We ran DFT-r2SCAN on AlIn₂BN₄ (I4̄) and found that its a is 4.581 angstrom, its unit-cell parameter c is 8.520 angstrom, its theoretical density is 6.009 g/cm^3, its average nearest-neighbor distance is 1.790 angstrom, its shortest In nearest-neighbour distance is 2.152 angstrom and its maximum first-shell bond length around indium is 2.195 angstrom.